An O atom (bonded to 4 In; 3.55 Å from the defect) at an O vacancy with one H 4.2 Å away (charge -1; as H on metal; the missing O was bonded to 2 In and 1 Zn; the metals nearest to the vacant site are In at 1.6 Å, In at 1.8 Å, Zn at 2.2 Å, Zn at 2.6 Å and In at 3.4 Å) in a-InGaZnO4 (low density, 5.24 g/cc) was studied in LAK on r2SCAN geometries (remark: such values missed their lab check; a learned potential made the glass; metals trap two of the electrons, and in HSE06 such forms are almost never as stable as charge +1), where its quadrupole coupling C_Q of ¹⁷O equals 2.38 MHz.
Within RPBE//rev-vdW-DF2, the reaction Sc(Me-amd)Cp2* + H* → Sc(Me-amd)(Cp)* + CpH* on Al/Sc-terminated Al3Sc(111) precovered with 6.9 H per nm² (2.03 nm² cell, Me-amd: N,N'-dimethylacetamidinate) (remark: the layer rearranges into a higher form than its reference, and a lower one may exist; the search may have missed a lower arrangement of the layer; the barrier may be too low, as DFT didn't follow the whole path; DFT didn't follow the whole path; the saddle is mainly another motion than the bond's breaking) is found to have an activation barrier from the separately adsorbed reactants of 1.49 eV.
the first intermediate in the aqueous cleavage of the Si-O bond of SiF3-OZr(OH)3 (a cluster model of a silicate of Zr) by H3PO4 (3 further explicit waters, etchant at 1 mol/L, associative path; at this point: adduct) was studied in ωB97M-V/SMD//B3LYP-D4, where its Si-O Wiberg bond order (bond to the leaving group) equals 0.72, its intrinsic atomic orbital charge on the central Si equals 2.00 e and its intrinsic atomic orbital charge on the leaving O equals -0.89 e.
Intact adsorbed CH2 on dimerized (100) surface of Si0.5Ge0.5 with (2×1) periodicity and one hydrogen atom adsorbed on each dimer atom (coverage 0.82 per nm²) was studied in r2SCAN on r2SCAN+rVV10 geometries (remark: one random arrangement of the alloy; partly dissociated, with a bond stretched by over 18%; at best metastable, as a reacted form is lower; a bond of the surface opens), where its shift of the vacuum level by the adsorbate (relative to the adsorbate-free surface) equals -0.13 eV.